DFT results

## ordered Mg<sub>0.5</sub>Zn<sub>0.5</sub>F<sub>2</sub> (Cmmm, orthorhombic)
LDA results
density: 4.262 g/cm³
mean distance to the nearest neighbour: 1.964 Å
lattice constant a: 6.485 Å
lattice constant b: 6.515 Å
lattice constant c: 3.056 Å
mean distance from the Mg site to its 6 nearest neighbours: 1.966 Å

## ordered Mg<sub>0.5</sub>Zn<sub>0.5</sub>S<sub>0.5</sub>Se<sub>0.5</sub> (P3m1, trigonal), (0001)-plane biaxial strain: -1.2%
PBEsol results
hole mass (harmonic mean over directions): 0.344 m_e
energy relative to the unstrained cell: 2.396 meV/atom
mean in-plane stress, positive in tension: -1.358 GPa

## CaCo<sub>2</sub>O<sub>4</sub> (Cmcm, orthorhombic), (001)-plane biaxial strain: -1.5%
LDA results
density of states within about 0.4 eV of the Fermi level: 0.573 states/eV per atom
energy relative to the unstrained cell: 4.350 meV/atom
mean in-plane stress, positive in tension: -5.604 GPa

## MgFeO2 (Pmmm), -0.5% biaxial strain in the (001) plane
PBE results
remark: doubtful
longest distance from O to its first shell of neighbours: 2.157 Å